Calculated properties

crystal; symmetry; system; theory; result
Cd3Se2Te; P2/m; -; DFT-PBEsol; density of states within about 0.4 eV of the Fermi level 0.324 states/eV per atom
Cu6LuN8; Fm-3m; on the lattice of LuCu6O8; DFT-PBEsol; "density of states within about 0.4 eV of the Fermi level 0.517 states/eV per atom; spin polarisation near the Fermi level 7.12 %; shear modulus (Hill average) 27.74 GPa; Young's modulus (Hill average) 77.70 GPa; elastic constant C11 156.6 GPa; elastic constant C12 117.2 GPa"
Zr4NiPd3Sb4; Fmm2; -; optB88-vdW; density of states within about 0.4 eV of the Fermi level 0.773 states/eV per atom
Co2Nb; P63/mmc; -; DFT-r2SCAN; "density of states within about 0.4 eV of the Fermi level 1.138 states/eV per atom; spin polarisation near the Fermi level -20.16 %; largest spin moment on one atom 1.811 μB"
Sr2YScAg4Zn4; C2/m; +2.25% shear strain between [001] and [010]; r2SCAN+SOC; density of states within about 0.4 eV of the Fermi level 0.706 states/eV per atom
As2FeV; Pmc21; spins parallel; DFT-HSE06; "density of states within about 0.4 eV of the Fermi level 0.300 states/eV per atom; spin polarisation near the Fermi level 0.36 %; largest spin moment on one atom 2.575 μB"
Hf4Zr4Mo3WIr4; P-43m; +3% biaxial strain in the (001) plane, other dimensions held; DFT-r2SCAN; "density of states within about 0.4 eV of the Fermi level 0.850 states/eV per atom; energy relative to the unstrained cell 42.69 meV/atom; mean in-plane stress, positive in tension 12.01 GPa"
Fe15Pd; Pm-3m; -; OFR2; "density of states within about 0.4 eV of the Fermi level 0.849 states/eV per atom; spin polarisation near the Fermi level 6.47 %; largest spin moment on one atom 2.526 μB"
FeNi2Se4; C2/m; spins up-up-down; DFT-r2SCAN; "density of states within about 0.4 eV of the Fermi level 0.531 states/eV per atom; spin polarisation near the Fermi level 32.99 %; largest spin moment on one atom 3.231 μB"
AgCaCl4; I4/mcm; -; optB88-vdW; density of states within about 0.4 eV of the Fermi level 0.388 states/eV per atom
MoNb2S8Zr; Imm2; -; DFT (LDA); density of states within about 0.4 eV of the Fermi level 0.662 states/eV per atom
Nb3Te8V; P-6m2; -; DFT-PBEsol; "density of states within about 0.4 eV of the Fermi level 0.735 states/eV per atom; spin polarisation near the Fermi level -2.55 %; largest spin moment on one atom 1.235 μB"
RuS6Sr3; R-3c; -; DFT-r2SCAN; density of states within about 0.4 eV of the Fermi level 0.677 states/eV per atom
Ir7Pb6Y4; Im-3m; +0.5% uniaxial strain along [001]; DFT-HSE06; "density of states within about 0.4 eV of the Fermi level 0.296 states/eV per atom; energy relative to the unstrained cell 0.344 meV/atom; uniaxial stress, positive in tension 1.055 GPa"
Hf3P4Ti; P3m1; -; DFT-HSE06; density of states within about 0.4 eV of the Fermi level 0.238 states/eV per atom
HfNTi4; C2/c; +3.6% biaxial strain in the (010) plane, other dimensions held; DFT-r2SCAN; "density of states within about 0.4 eV of the Fermi level 0.895 states/eV per atom; energy relative to the unstrained cell 36.95 meV/atom; mean in-plane stress, positive in tension 9.802 GPa"